DFT results

With r²SCAN, we obtain for Zintl phase NaTl an energy of formation of -0.17 eV/atom. Experiment gives NaTl (Fd-3m) a formation enthalpy of -37.6 kJ/mol (B32).
With r²SCAN, we obtain for RaNb8O14 in Pbam an energy of formation of -2.76 eV/atom.
Calculations on A-site-ordered perovskite TmCu3Fe4O12 in Im-3 with r²SCAN yield an energy of formation of -1.59 eV/atom.
With r2SCAN+U, we obtain for usovite-type Ba2CaCuV2F14 an energy of formation of -3.51 eV/atom.
Calculations on Ba3SbBO3 in P63/mmc with r²SCAN yield an energy of formation of -2.54 eV/atom.
Calculations on NdBi2O4Cl in P4/mmm with HSE06 yield an energy of formation of -2.00 eV/atom.
Calculations on Ag2ZnMnO4 in P2/c with r2SCAN+U yield an energy of formation of -1.26 eV/atom.
With HSE06, we obtain for Aurivillius-phase PbBi2Nb2O9 in Cmc21 an energy of formation of -1.98 eV/atom.